Computed values

| Formula | Space group | Theory | Result |
|---|---|---|---|
| Mn2Pd3CuIn2 | R3m | r²SCAN | states at the Fermi level per eV per atom of its element (Mn 3d) 0.28; states at the Fermi level per eV per atom of its element (Pd 4d) 0.18; states at the Fermi level per eV per atom of its element (Cu 3d) 0.072; states at the Fermi level per eV per atom of its element (In 5s) 0.067; states at the Fermi level per eV per atom of its element (In 5p) 0.43 |
| Al2Pt7Sr3 | R-3m, No. 166 | r²SCAN | states at the Fermi level per eV per atom of its element (Sr 4d) 0.28; states at the Fermi level per eV per atom of its element (Pt 5d) 0.28; states at the Fermi level per eV per atom of its element (Al 3p) 0.39 |
| AgSr6Zn5 | Cmmm, No. 65 | r²SCAN | states at the Fermi level per eV per atom of its element (Sr 4d) 0.80; states at the Fermi level per eV per atom of its element (Ag 4d) 0.030; states at the Fermi level per eV per atom of its element (Zn 3d) 0.005 |
| AuBi2Mg6 | P-62m, No. 189 | r²SCAN | states at the Fermi level per eV per atom of its element (Au 5d) 0.010; states at the Fermi level per eV per atom of its element (Bi 6s) 0.002; states at the Fermi level per eV per atom of its element (Bi 6p) 0.41 |
| MgRhSc2 | P4/mmm, No. 123 | r²SCAN | states at the Fermi level per eV per atom of its element (Sc 3d) 0.70; states at the Fermi level per eV per atom of its element (Rh 4d) 0.63 |
| In6Ga7 | R-3m | r²SCAN | states at the Fermi level per eV per atom of its element (In 5s) 0.13; states at the Fermi level per eV per atom of its element (In 5p) 0.28; states at the Fermi level per eV per atom of its element (Ga 4s) 0.11; states at the Fermi level per eV per atom of its element (Ga 4p) 0.28 |
| PdSb2 | Pnnm | r²SCAN | states at the Fermi level per eV per atom of its element (Pd 4d) 0.24; states at the Fermi level per eV per atom of its element (Sb 5s) 0.076; states at the Fermi level per eV per atom of its element (Sb 5p) 0.40 |
| AlAuLa2 | P4/mmm, No. 123 | r²SCAN | states at the Fermi level per eV per atom of its element (La 5d) 0.98; states at the Fermi level per eV per atom of its element (La 4f) 0.10; states at the Fermi level per eV per atom of its element (Au 5d) 0.12; states at the Fermi level per eV per atom of its element (Al 3p) 0.51 |